## tungsten diarsenide (WAs2) (C2/m), (20-1) slab
DFT-r2SCAN results
workfunction: 5.09 eV

## NbPt(112) slab (Pmmn)
DFT-r2SCAN results
workfunction: 4.52 eV

## Ni4ScSi(100) slab (Cmmm), spin polarization neglected
DFT-PBEsol results
workfunction: 4.43 eV

## Na2Ga4Th4N5 (P-3m1), (0001) surface
r2SCAN+rVV10 results
workfunction: 2.91 eV

## MnFeSi2 (P21), (201) surface
DFT-r2SCAN results
workfunction: 4.72 eV

## Mg2CuZn3 (P4332), (100) surface
DFT-r2SCAN results
workfunction: 4.04 eV

## pyrochlore Mn2O7Tl2(211) slab
DFT-r2SCAN results
workfunction: 5.49 eV

## Zr8Ru2N5 (P-3m1), (01-13) surface
DFT-r2SCAN results
workfunction: 3.59 eV

## Os2P2Th(10-11) slab (P3221)
DFT-r2SCAN results
workfunction: 4.37 eV

## Pd6SbSi(210) slab (Pmc21)
DFT-r2SCAN results
workfunction: 4.66 eV

## Sc2ZrGe3 (Pnma), (120) surface
DFT-r2SCAN results
workfunction: 3.97 eV

## Pt4Cu2ZnAl (P4/mmm), (001) surface
DFT-r2SCAN results
workfunction: 4.29 eV

## TaAu2 (Immm), (101) surface
DFT-r2SCAN results
workfunction: 4.97 eV

## Mo2TaW2(103) slab (P4/nmm)
DFT-r2SCAN results
workfunction: 4.30 eV

## Al2AsLa2Si2(01-15) slab (R-3m)
r2SCAN+rVV10 results
workfunction: 3.35 eV

## BGeRh4(114) slab (Pnma)
DFT-r2SCAN results
workfunction: 5.03 eV